Task: estimate the ωB97M-V//ωB97X-D3(BJ) result for gaseous RhCl2(OH)⁻ (anion of: dichloro(hydroxo)rhodium).
Answer: ground-state spin multiplicity 2

Q: What does ωB97M-V//ωB97X-D3(BJ) give for gaseous IrBr⁻ (anion of: iridium monobromide) (remark: a ground state's spin is unsure)?
A: The ground-state spin multiplicity is 4.

Task: estimate the ωB97M-V//PBE0-D3(BJ) result for gaseous ReF6 (remark: spin-orbit coupling is treated only roughly).
Answer: ground-state spin multiplicity 2

Task: estimate the ωB97M-V//ωB97X-D3(BJ) result for gaseous HfF(NMe2) (name: (dimethylamido)fluorohafnium).
Answer: ground-state spin multiplicity 1

Task: estimate the ωB97M-V//ωB97X-D3(BJ) result for gaseous RuF2(CO)2⁻ (anion of: dicarbonyldifluororuthenium).
Answer: ground-state spin multiplicity 2

Task: estimate the ωB97M-V//ωB97X-D3(BJ) result for gaseous RuF3⁺ (cation of: ruthenium trifluoride) (remark: a ground state's spin is unsure).
Answer: ground-state spin multiplicity 3

Task: estimate the ωB97M-V//ωB97X-D3(BJ) result for gaseous ZrFCl (name: chlorofluorozirconium).
Answer: ground-state spin multiplicity 3

Q: What does ωB97M-V//ωB97X-D3(BJ) give for gaseous IrF3(NH2)⁺ (cation of: amidotrifluoroiridium) (remark: a ground state's spin is unsure; spin-contaminated)?
A: The ground-state spin multiplicity is 3.

Q: What does ωB97M-V//ωB97X-D3(BJ) give for gaseous RuH(CO) (name: carbonylhydridoruthenium)?
A: The ground-state spin multiplicity is 2.

Q: What does ωB97M-V//ωB97X-D3(BJ) give for gaseous TiH3⁻ (anion of: titanium trihydride)?
A: The ground-state spin multiplicity is 3.

Q: What does ωB97M-V//ωB97X-D3(BJ) give for gaseous GaMe(NH3) (name: ammine(methyl)gallium)?
A: The ground-state spin multiplicity is 1.

Task: estimate the ωB97M-V//ωB97X-D3(BJ) result for gaseous ZrF(NMe2)⁺ (cation of: (dimethylamido)fluorozirconium).
Answer: ground-state spin multiplicity 2

Q: What does ωB97M-V//ωB97X-D3(BJ) give for gaseous RuI(CO)4⁻ (anion of: tetracarbonyliodoruthenium)?
A: The ground-state spin multiplicity is 1.

Q: What does ωB97M-V//ωB97X-D3(BJ) give for gaseous VCl3(SH)⁻ (anion of: trichloro(sulfanyl)vanadium)?
A: The ground-state spin multiplicity is 3.

Task: estimate the ωB97M-V//ωB97X-D3(BJ) result for gaseous PbH3⁻ (anion of: lead trihydride).
Answer: ground-state spin multiplicity 1

Task: estimate the ωB97M-V//PBE0-D3(BJ) result for gaseous [Mo(OiPr)4]2 (remark: a ground state's spin is unsure).
Answer: ground-state spin multiplicity 5

Task: estimate the ωB97M-V//ωB97X-D3(BJ) result for gaseous IrH(CH3O)(acac) (acac: acetylacetonate).
Answer: ground-state spin multiplicity 1

Q: What does ωB97M-V//ωB97X-D3(BJ) give for gaseous PtOF2 (name: difluorooxoplatinum)?
A: The ground-state spin multiplicity is 3.

Q: What does ωB97M-V//ωB97X-D3(BJ) give for gaseous Ge(SH)2 (name: bis(sulfanyl)germanium)?
A: The ground-state spin multiplicity is 1.

Q: What does ωB97M-V//ωB97X-D3(BJ) give for gaseous ReO2Cl⁻ (anion of: chlorodioxorhenium)?
A: The ground-state spin multiplicity is 2.

Task: estimate the ωB97M-V//ωB97X-D3(BJ) result for gaseous TaCl(OMe)⁺ (cation of: chloro(methoxo)tantalum).
Answer: ground-state spin multiplicity 3

Q: What does ωB97M-V//ωB97X-D3(BJ) give for gaseous Pt(CH2)(CH3)(CO)2?
A: The ground-state spin multiplicity is 2.

Task: estimate the ωB97M-V//ωB97X-D3(BJ) result for gaseous SnMeF (name: fluoro(methyl)tin).
Answer: ground-state spin multiplicity 1

Q: What does ωB97M-V//PBE0-D3(BJ) give for gaseous MoI3?
A: The ground-state spin multiplicity is 4.

Task: estimate the ωB97M-V//ωB97X-D3(BJ) result for gaseous Ru(acac)2 (name: bis(acetylacetonato)ruthenium).
Answer: ground-state spin multiplicity 3

Task: estimate the ωB97M-V//ωB97X-D3(BJ) result for gaseous ZrCl(OEt) (name: chloro(ethoxo)zirconium) (remark: a ground state's spin is unsure).
Answer: ground-state spin multiplicity 3

Task: estimate the ωB97M-V//ωB97X-D3(BJ) result for gaseous IrMe(CO)3 (name: tricarbonyl(methyl)iridium).
Answer: ground-state spin multiplicity 1

Task: estimate the ωB97M-V//ωB97X-D3(BJ) result for gaseous PtO(OH)⁺ (cation of: hydroxooxoplatinum).
Answer: ground-state spin multiplicity 1

Q: What does ωB97M-V//ωB97X-D3(BJ) give for gaseous Sn(NH2)⁻ (anion of: amidotin)?
A: The ground-state spin multiplicity is 3.

Q: What does ωB97M-V//ωB97X-D3(BJ) give for gaseous Nb(OH)2 (name: dihydroxoniobium)?
A: The ground-state spin multiplicity is 4.

Q: What does ωB97M-V//ωB97X-D3(BJ) give for gaseous Hf(NMe2)2(OiPr)⁺ (cation of: bis(dimethylamido)(isopropoxo)hafnium)?
A: The ground-state spin multiplicity is 1.

Task: estimate the ωB97M-V//ωB97X-D3(BJ) result for gaseous NiO (name: nickel monoxide).
Answer: ground-state spin multiplicity 3